DFT results

LiBeSb (P63mc, hexagonal) by DFT-r2SCAN -> mean Li on-site force constant 31 N/m, mean Be on-site force constant 92 N/m, mean Sb on-site force constant 130 N/m
TlMnF3 (Pm-3m) by r2SCAN+U -> mean Tl on-site force constant 32 N/m, mean Mn on-site force constant 157 N/m, mean F on-site force constant 66 N/m
AuF (P21/m, monoclinic), conduction electrons by r2SCAN+SOC (remark: The undoped crystal's own electrons and holes change the coefficient by 10 μV/K or more up to 10²⁰ per cm³ at 300 K, up to 10²¹ at 600 K and up to 10²¹ at 900 K, and the second set's often at heavier doping and lower temperature too. Those values, of which some even have their sign reversed, hang on the overlap, and on giving electrons and holes the same relaxation time. r2SCAN can close a real gap. HSE06 gives these bands a gap of 0.23 eV) -> thermopower S with 1e+18 carriers/cm³ at 900 K 16 μV K⁻¹, thermopower S with 1e+19 carriers/cm³ at 900 K 14 μV K⁻¹, thermopower S with 1e+20 carriers/cm³ at 900 K -1 μV K⁻¹, thermopower S with 1e+21 carriers/cm³ at 900 K -97 μV K⁻¹
GaTaO4 (Cmmm, orthorhombic), temp. 300 K by DFT-r2SCAN -> median phonon mean free path for heat conduction 25 nm, v_median of heat-carrying phonons 3.7 km s⁻¹, τ_median of heat-conducting phonons 6.1 ps